{"formula": "zinc-blende cadmium sulphide", "sg": "F-43m", "case": "interstitial nickel", "xc": "DD-RSH-CAM", "remark": "a lower state may be missing; a further charge may be stable; this method missed its lab check", "upper limit of the stable charge-state range [e]": 2, "lower limit of the stable charge states [e]": 0.00}
{"formula": "monoclinic hafnia", "sg": "P2₁/c", "case": "titanium-on-hafnium substitution paired with interstitial lithium, net spin 0 μB at charge +1 and 1 μB at charge 0", "xc": "hybrid DFT (HSE06)", "remark": "from an extrapolated curve; such barriers missed their lab check, and real ones can be far lower", "classical barrier to electron trapping by the defect in charge state +1, from configuration-coordinate curves [eV]": 0.34}
{"formula": "Ni substituting for Al at the (211) twin boundary in θ-CuAl2", "case": "substituting for Al 0.9 Å from the boundary plane, one solute atom per 0.74 nm²", "xc": "DFT (r2SCAN)", "remark": "not checked against measurements", "energy change on moving the solute from a substitutional site in bulk CuAl₂ to the segregation site [eV]": -0.62}
{"formula": "NH3 adsorbed on Rh(211) precovered with 1.7 (Cp) per nm²", "case": "1.78 nm² cell", "xc": "rev-vdW-DF2", "remark": "the search may have missed a lower arrangement of the layer", "net QTAIM charge on the adsorbate [e]": 0.15, "adsorption-induced work function change [eV]": -0.33, "highest harmonic vibrational frequency of the adsorbate [cm-1]": 3454}
{"formula": "fluorinated α-Al2O3(0001), with 15.3 bridging F per nm², then modified (O replaced by 2 F: 0.7 per nm²)", "case": "recoil ejection of F from the surface, kick along the outward normal to the F atom, which has 1 F-Al bond to the surface and is outermost, 1.37 nm² cell at 0 K, one trajectory after a recoil of 8.38 eV", "xc": "r2SCAN molecular dynamics", "change in potential energy ΔU at t = 6.11 fs [eV]": 1.95, "change in potential energy ΔU at t = 13.46 fs [eV]": 4.03, "change in potential energy ΔU at t = 21.12 fs [eV]": 5.27, "change in potential energy ΔU at t = 32.84 fs [eV]": 6.30, "change in potential energy ΔU at t = 47.78 fs [eV]": 6.98, "change in potential energy ΔU at t = 65.56 fs [eV]": 7.30}
{"formula": "HfO₂:Sc (6.25 cat%) in the monoclinic P21/c phase with compensating V_O on 1.56% of sites", "case": "clamped to the polar phase's (001) plane at +3% biaxial strain, in its own lowest orientation, one quasi-random Hf30Sc2O63 cell", "xc": "HSE06 on r2SCAN+rVV10 geometries", "remark": "not checked against measurements", "shift of the highest occupied level from its position in the polar Pca2_1 film, using anion alignment [eV]": 0.08, "anion-aligned conduction band edge, with the polar Pca21 film's conduction band edge as zero [eV]": 0.21}
{"formula": "fluorinated wurtzite ZnO(10-10) with 11.9 F/nm²", "case": "ligand transfer F* + TiBr4 → Br* + TiFBr3, which hands Br to a top Zn atom (originally bonded to 4 F and 1 O), 1.34 nm² cell", "xc": "r2SCAN+rVV10", "remark": "a ligand has nearly transferred in the adsorbed state; the surface is metastable, as it has a lower form", "ZPE correction to the activation energy from the adsorbed state [eV]": -0.04, "ZPE correction to the adsorption energy before reaction [eV]": 0.05}
{"formula": "palladium monosilicide", "sg": "Pnma", "case": "free-standing [010] nanowire (d = 0.57 nm), 6 atoms per repeat, as Pd3Si3, 300 K, current along the wire", "xc": "RPBE on rescaled r2SCAN geometries", "remark": "not checked against measurements", "ballistic conductance at -0.2 eV relative to the Fermi level [G₀]": 2.39, "ballistic conductance at -0.1 eV relative to the Fermi level [G₀]": 1.85, "ballistic conductance at +0.1 eV relative to the Fermi level [G₀]": 2.54, "ballistic conductance at +0.2 eV relative to the Fermi level [G₀]": 2.98}